HSE06 hybrid DFT run on Mg3Al2P4 (C2/c) finished: lattice constant a = 12.34 Å, lattice constant b = 8.486 Å, lattice constant c = 6.831 Å, density = 2.330 g/cm³, mean distance to the nearest neighbour = 2.431 Å, β of the conventional cell = 90.92 °
r2SCAN+D3(BJ) run on S4Se4TaW3 (Imm2), -2.4% biaxial strain in the (010) plane, other dimensions held finished: density of states within about 0.4 eV of the Fermi level = 0.304 states/eV per atom, energy relative to the unstrained cell = 19.79 meV/atom, mean in-plane stress, positive in tension = -6.871 GPa